* zinc-blende GaAs [F-43m], Ga on As's site, charge -1, spin 1/2, about C3v symmetry, nucleus: Ga with 3 As at 2.45 to 2.46 Å and 1 Ga at 2.55 Å, 2.55 Å from the atom with the most spin: DD-PBE0 on HSE06 geometries Voronoi spin population of the atom 0.199 electrons
* diamond cubic Si [Fd-3m], Tc on Si's site, charge 0, spin 1/2, about D2d symmetry, nucleus: Si with 4 Si at 2.36 Å, 7.69 Å from the atom with the most spin, mean of 4 alike: PBEsol on HSE06 geometries (remark: another electronic state than HSE06's; not a gapped ground state in this method) Voronoi spin population of the atom 0.005 electrons